Calculated properties

compound & space group & method & result \\
\hline
PtNi₃O₅ & Pm & r²SCAN+U & theoretical least direct gap 0.87 eV \\
PS₃ & C2 & r²SCAN+rVV10 & theoretical least direct gap 2.34 eV \\
NbBO4 & I41/amd & DFT-HSE06 & theoretical least direct gap 4.27 eV \\
LiFeCr4S8 & F-43m & DFT-HSE06 & theoretical least direct gap 1.89 eV \\
Ti₂GeO₅ & P2₁/c & r²SCAN+U & theoretical least direct gap 1.90 eV \\
WTl₂O₆ & P321 & DFT-HSE06 & theoretical least direct gap 2.50 eV \\
Cs3CoFe3O8 & P3m1 & DFT-HSE06 & theoretical least direct gap 2.65 eV; density 4.12 g/cm³; energy above competing phases 62 meV/atom \\
RuPoBr₆ & P-1 & HSE06+D3 & theoretical least direct gap 1.44 eV; density 5.41 g/cm³ \\